Simulation summary

At the harmonic transition-state theory on RPBE//rev-vdW-DF2 level, the reaction Al(Me-amd)Cl* → Al(Me-amd)* + Cl* on Al-terminated NiAl(100) (Me-amd: N,N'-dimethylacetamidinate) shows a log10 of the forward rate constant in s⁻¹ at 200 °C of 1.7, a log10 of the forward rate constant in s⁻¹ at 300 °C of 3.6, a log10 of the forward rate constant in s⁻¹ at 400 °C of 4.9 and a log10 kb (s⁻¹ per site, unit coverages) at 300 °C of 5.6. According to harmonic transition-state theory on rev-vdW-DF2, the reaction Zr(MeCp)(CH3)* → Zr(MeCp)* + CH3* on Al-terminated D023-ZrAl3(110) (remark: this method missed its lab check on barriers) has a log10 of the forward rate constant in s⁻¹ at 200 °C of 8.1, a log10 of the forward rate constant in s⁻¹ at 300 °C of 9.1, a log10 of the forward rate constant in s⁻¹ at 400 °C of 9.8 and a log10 kb (s⁻¹ per site, unit coverages) at 300 °C of 6.9. According to harmonic transition-state theory on rev-vdW-DF2, the cleavage of CH3CH(CH3)NH2* into CH3CH(CH3)NH* and H* on Al/Cu-terminated η2-CuAl(001) (setting with b shortest and a longest) (remark: this method missed its lab check on barriers) has a log10 of the forward rate constant in s⁻¹ at 200 °C of 4.2, a log10 of the forward rate constant in s⁻¹ at 300 °C of 5.7, a log10 of the forward rate constant in s⁻¹ at 400 °C of 6.8, a log10 kb (s⁻¹ per site, unit coverages) at 300 °C of 2.6 and a log10 γ at 300 °C, γ = reaction probability per gas-surface collision of -0.1. According to harmonic transition-state theory on r2SCAN+rVV10//rev-vdW-DF2, CH3CH2CH3* → CH3CH2CH2* + H* on Rh(100) (remark: the same calculation in rev-vdW-DF2 missed its lab check on barriers) has a log10 of the forward rate constant in s⁻¹ at 200 °C of 9.0, a log10 of the forward rate constant in s⁻¹ at 300 °C of 9.5, a log10 of the forward rate constant in s⁻¹ at 400 °C of 9.9, a log10 kb (s⁻¹ per site, unit coverages) at 300 °C of 7.4 and a log10 γ at 300 °C, γ = reaction probability per gas-surface collision of -0.6.